DFT results

## GaInO3 in No. 148, (0001)-oriented surface, outermost layer Ga, subsurface 3 O, from the bulk band edges
HSE results
ionization energy: 7.75 eV

## hexagonal lanthanum(III) oxide in No. 164, Hf-Hf pair (Hf_La–Hf_La)
r²SCAN results
binding energy Eb (positive means attraction) for (Hf_La–Hf_La)[2+] from Hf_La[+] + Hf_La[+]: 0.29 eV

## InBa2SbSe5 in No. 36, Cr incorporated on the In sublattice, under the most favorable growth conditions for the defect
r2SCAN+rVV10 with HSE06 band edges results
remark: further charges may be stable; By its imaginary polar vibration the perfect crystal would distort at 0 K, and these numbers are for the undistorted form
E_form (EF at midgap): 0.97 eV

## C-type yttrium(III) oxide, Ca-vacancy pair (Ca_Y–V_Y)
HSE results
remark: Ca_Y–v_Y(+2) can rearrange into a lower defect; the host may rearrange around Ca_Y–v_Y(+2); shallow levels aren't counted
highest charge state in which the defect is stable: 2 e

## V2P4S13 in No. 2, (011)-oriented surface, outermost layer 2 S, subsurface 2 S and S, from the bulk band edges
HSE results
conduction band minimum below the vacuum level: 4.52 eV

## Nb0.733Ti0.267C in No. 225, configurationally random alloy
r²SCAN results
mean Nb–C NN distance: 2.23 Å
mean Ti–C NN distance: 2.20 Å

## Ta4Co5As5 in I-4, Ta vacancy
r2SCAN with HSE06 band edges results
zero-phonon transition energy for hole capture by the q = -2 defect: 1.13 eV
Franck–Condon relaxation energy on hole trapping by the -2 charge state: 0.16 eV
mean phonon energy Eph for capture of a hole by the -2 charge state: 26 meV
lower-bound Huang-Rhys factor for capture of a hole by the defect with charge -2: 6.0
classical barrier for nonradiative hole capture in charge state -2: 1.49 eV
photoluminescence peak energy for radiative recombination of a valence-band hole with the defect in charge state -2: 0.97 eV

## α-Al2O3 in R-3c, Y on Al's site
r²SCAN results
remark: at or just beyond a band edge in HSE06
E(0/-) - E_VBM: 7.53 eV

## Na8GeAs4 in No. 227, interstitial Na, under the most favorable growth conditions for the defect
r2SCAN with HSE06 band edges results
remark: further charges may be stable
E_form (EF at midgap): 0.14 eV

## ScBiTe3 in No. 160
r2SCAN+rVV10 results
calculated monolayer band gap: 1.57 eV
calculated minimum direct band gap of the monolayer: 1.58 eV

## Fe2O(SO4)2 in C2/m, (10-1) surface, ending in O over FeO2, from the bulk band edges
r2SCAN+U results
ionization energy: 7.89 eV

## SnCa6O8 in No. 225, Ca-on-Sn antisite defect, under the most favorable growth conditions for the defect
r2SCAN with HSE06 band edges results
remark: further charges may be stable
formation energy at the VBM for charge state -1: 4.75 eV
formation energy at the VBM for charge state -2: 6.76 eV

## zircon-type hafnium orthosilicate, Zr incorporated on the Si sublattice
HSE results
E(0/2-) - E_VBM: 6.55 eV
E_CBM - E(0/2-): 0.68 eV
E(2-/3-) - E_VBM: 7.04 eV
E_CBM - E(2-/3-): 0.19 eV

## NbCsB2O6 in No. 31, (010)-oriented surface, outermost layer O, subsurface Cs and Nb
r²SCAN results
outward shift δz of outer O atoms with respect to mid-slab: -0.07 Å

## CoFeP in No. 62, (001)-oriented surface, outermost layer Fe, subsurface P
r²SCAN results
surface energy σ: 1.98 J/m^2

## Sr2AgAs2O8 in No. 12, (001)-oriented surface, outermost layer O, subsurface O and Sr
r²SCAN results
calculated Eg,surf: 0.82 eV